{"compound": "AlF3", "space_group": "Pm-3m", "system": "(100) surface, another cut", "method": "r²SCAN+rVV10", "remark": "may be polar", "surface energy [J/m2]": 2.96}
{"compound": "Ga4Te", "space_group": "I4/m", "method": "GGA-PBEsol", "net magnetic moment [μB/atom]": 0.00}
{"compound": "CuGaGeS4", "space_group": "I-4", "method": "r²SCAN", "remark": "without LO-TO splitting", "highest zone-center phonon frequency [cm-1]": 394}
{"compound": "Pr2SiO4(CN2)", "space_group": "P-1", "method": "r²SCAN", "density [g/cm³]": 5.04, "energy above competing phases [meV/atom]": -27}
{"compound": "AlGeO3", "space_group": "P-31m", "method": "Meep, on r²SCAN with the gap of HSE06", "wire-grid extinction ratio at 365 nm [dB]": 0.0, "wire-grid transmittance at 365 nm [%]": 96}
{"compound": "ScTaC", "space_group": "P-3m1", "method": "GGA-PBEsol", "density [g/cm³]": 8.74, "energy above competing phases [meV/atom]": 30, "states at Fermi level [per eV per atom]": 0.68}
{"compound": "Li2SrSiTe4", "space_group": "I-42m", "method": "r²SCAN", "lattice thermal conductivity in its best direction at 300 K by the Boltzmann equation in r2SCAN [W/(m K)]": 1.44}
{"compound": "melilite-type Ho2Be2SiO7", "system": "temperature: 300", "method": "HSE", "lattice thermal conductivity in its best direction at 300 K by the Boltzmann equation in HSE06 [W/(m K)]": 8.44, "mean lattice thermal conductivity with one isotope of each element at 300 K by the Boltzmann equation in HSE06 [W/(m K)]": 7.12, "share of the heat-carrying phonons' scattering that is by four-phonon collisions at 300 K by the Boltzmann equation in HSE06 [%]": 7.7, "free path beyond which half of the heat is carried at 300 K by the Boltzmann equation in HSE06 [nm]": 97.2, "lattice thermal conductivity along a at 300 K by the Boltzmann equation in HSE06 [W/(m K)]": 6.44, "lattice thermal conductivity along b at 300 K by the Boltzmann equation in HSE06 [W/(m K)]": 6.44}
{"compound": "cubic tin(IV) oxide", "space_group": "Pa-3", "method": "HSE06, with r²SCAN's spin-orbit correction", "calculated band gap in the photodiode [eV]": 2.66}
{"compound": "BaGeTeO6", "space_group": "P-6c2", "method": "HSE", "calculated band gap [eV]": 5.00}
{"compound": "Al2O3", "space_group": "Pna21", "system": "temperature: 300", "experiment": "Al2O3 (corundum, R-3c): thermal conductivity 0.3 W/(cm K), or 30 W/(m K) (in the basal plane, 298 K); Al2O3 (sapphire, R-3c): thermal conductivity 36.8 W/(m K) (single crystal, along c, 298 K, laser flash)", "method": "Boltzmann equation in PET-MAD, on a structure that the potential relaxed and DFT didn't", "share of the lattice thermal conductivity that is tunnelling between modes at 300 K by the Boltzmann equation in a learned potential [%]": 10.52, "share of the heat-carrying phonons' scattering that is by four-phonon collisions at 300 K by the Boltzmann equation in a learned potential [%]": 5.8, "free path beyond which half of the heat is carried at 300 K by the Boltzmann equation in a learned potential [nm]": 33.3, "lattice thermal conductivity along a at 300 K by the Boltzmann equation in a learned potential [W/(m K)]": 11.60, "lattice thermal conductivity along b at 300 K by the Boltzmann equation in a learned potential [W/(m K)]": 8.44, "lattice thermal conductivity along c at 300 K by the Boltzmann equation in a learned potential [W/(m K)]": 8.69}
{"compound": "LiVF5", "space_group": "C2/c", "method": "HSE", "calculated band gap [eV]": 3.19}